DFT results

compound	symmetry	system	theory	remark	result
TaNb$_3$Se$_8$	No. 160	-	vdW-DF2	doubtful: the cells may differ in a second way, such as a distortion that only some of them made, so their differences needn't come from the stated change	DOS within ~0.4 eV of E$_F$ 0.699 states/eV per atom
copper thiophosphate	No. 215	-	DFT (r2SCAN)	-	DOS within ~0.4 eV of E$_F$ 0.181 states/eV per atom
NbPt2	Immm	In substituting for Nb, 1 in 9	DFT (r2SCAN)	-	DOS within ~0.4 eV of E$_F$ 0.563 states/eV per atom
Ni$_2$In$_3$	No. 164	-	SCAN+rVV10	-	DOS within ~0.4 eV of E$_F$ 0.330 states/eV per atom
MgRuO4	Pnc2	neutral Ru-on-Mg antisite, 24-atom cell	optB86b-vdW	-	DOS within ~0.4 eV of E$_F$ 0.658 states/eV per atom
ScNi5Al4	P4/mmm	Cu substituting for Ni (14-fold site), 1 in 20	hybrid DFT (HSE06)	-	DOS within ~0.4 eV of E$_F$ 0.345 states/eV per atom
V$_3$Cr$_5$	No. 229	neutral vanadium antisite on the Cr site (next to 8 Cr), supercell of 32 atoms	DFT (r2SCAN)	-	DOS within ~0.4 eV of E$_F$ 0.825 states/eV per atom
CaMg$_2$Cu$_2$	No. 2	-	HSE12s	-	DOS within ~0.4 eV of E$_F$ 0.410 states/eV per atom
manganese mononitride	No. 139	point defect Au$_\text{Mn}$, 1 of 16 replaced	DFT (PBEsol)	-	DOS within ~0.4 eV of E$_F$ 0.514 states/eV per atom; near-E$_F$ spin polarization 9.45 %; net spin magnetisation per cell 4.394 Bohr magnetons; maximum spin magnetic moment on a single atom 2.883 Bohr magnetons
BaSrCd$_4$	No. 216	-	r2SCAN+rVV10	-	DOS within ~0.4 eV of E$_F$ 0.664 states/eV per atom
fcc iridium	-	point defect Re$_\text{Ir}$, 1.85% Re doping	MS-PBEl	-	DOS within ~0.4 eV of E$_F$ 0.849 states/eV per atom
K2NaCdF6	I4/m	neutral H interstitial, 30-atom cell	OFR2	doubtful: the average over energy may be far from the value at the Fermi level itself, and can even change the other way	DOS within ~0.4 eV of E$_F$ 0.435 states/eV per atom
NbWTi2O8	Cmm2	H_i^{×}, calculated in a cell of 24 atoms	DFT (PBEsol)	-	DOS within ~0.4 eV of E$_F$ 0.464 states/eV per atom
Pd$_5$CuAs	No. 123	point defect Al$_\text{As}$, 1 of 4 replaced	BEEF-vdW	-	DOS within ~0.4 eV of E$_F$ 0.626 states/eV per atom
NbVMo6	Amm2	Hf substituting for Nb, 1 in 4	DFT (PBEsol)	-	DOS within ~0.4 eV of E$_F$ 0.546 states/eV per atom
CrFe$_4$Ir	No. 216	point defect Vac$_\text{Cr}^{0}$, supercell of 24 atoms	DFT (PBEsol)	doubtful	DOS within ~0.4 eV of E$_F$ 1.074 states/eV per atom; near-E$_F$ spin polarization 12.64 %; net spin magnetisation per cell 24.93 Bohr magnetons; maximum spin magnetic moment on a single atom 2.019 Bohr magnetons